Calculated properties

compound & space group & method & theoretical electronic band gap [eV] \\
\hline
ordered Mo$_{0.75}$W$_{0.25}$Se$_{1.5}$S$_{0.5}$ & Cm, No. 8 & HISS+SOC & 1.37 \\